DFT results

When the (001) facet of niobium tungsten oxide Nb9WO25 (C2) (top layer a half-occupied layer of O, then a half-occupied layer of O and W) is calculated with r2SCAN+U, the work function φ is 7.3 eV.
When the (001) facet of barium ruthenium oxide Ba3RuO6 (C2/m) (top layer a half-occupied layer of O, then Ba) is calculated with r2SCAN, the work function φ is 3.4 eV.
We ran r2SCAN+rVV10 on Y4Se2S(0001) (R-3m) (top layer Y, then Se) and found that its work function φ is 3.5 eV.
When the (001) facet of strontium ruthenium oxide SrRu3O9 (P21/m) (top layer a half-occupied layer of O, then Ru2O2) is calculated with r2SCAN, the work function φ is 6.2 eV.
We ran r2SCAN on the (001) facet of tungsten cobalt boride WCoB (Pnma) (top layer Co, then B) and found that its work function φ is 4.7 eV.
When L12 hafnium trialuminide(111) (top layer HfAl3, then HfAl3) is calculated with r2SCAN, the work function φ is 4.4 eV.
When the (0001) facet of La-Y-Mg compound La2YMg6 (P6/mmm) (top layer La2Y, then 6 Mg) is calculated with r2SCAN, the work function φ is 2.6 eV.
When the (110) surface of Sr6Al7O16 (I-43d) (ending in half a plane of O over Sr, AlO, SrO2, O, Al, Al2O4, Al, O, SrO2, AlO, Sr, 2 O, Sr2Al, 2 O, Sr, AlO, SrO2, O, Al, Al2O4, Al, O, SrO2, AlO, Sr, 2 O and Sr2Al) is calculated with r2SCAN, the work function φ is 2.5 eV.